Within r²SCAN, O trapped at a vacancy of N in ZrN (Fm-3m) (remark: not checked against measurements) is found to have a log10 of the vacancy concentration per host atom required to trap 50% of the O at 100 °C of -55.2, a log10 of the vacancy concentration per host atom required to trap 50% of the O at 400 °C of -30.9 and a log10 of the vacancy concentration per host atom required to trap 50% of the O at 800 °C of -19.6.
Within RPBE on rescaled r²SCAN geometries, O trapped at a vacancy of Zr in zirconium boride (P6/mmm, #191) (remark: not checked against measurements) is found to have a log10 of the vacancy concentration per host atom required to trap 50% of the O at 100 °C of -25.5, a log10 of the vacancy concentration per host atom required to trap 50% of the O at 400 °C of -14.6 and a log10 of the vacancy concentration per host atom required to trap 50% of the O at 800 °C of -9.5.
O trapped at a vacancy of C in Mo2C (Pbcn) was studied in r²SCAN+rVV10 on rescaled r²SCAN geometries (remark: not checked against measurements; the lowest interstitial has a host atom off its site, which may take a high barrier to reach; in the undisturbed crystal it would dissolve less, bind to vacancies more strongly and perhaps move faster), where its log10 of the vacancy concentration per host atom required to trap 50% of the O at 100 °C equals -19.3, its log10 of the vacancy concentration per host atom required to trap 50% of the O at 400 °C equals -10.9 and its log10 of the vacancy concentration per host atom required to trap 50% of the O at 800 °C equals -6.9.